WFr2OCl5(100) slab (space group I4mm), 10.7 Å thick film
functional: HISS
theoretical band gap: 0.00 eV

A15 elemental chromium(001) slab, 8.4 Å thick film
functional: LDA
density of states within about 0.2 eV of the Fermi level: 1.373 states/eV per atom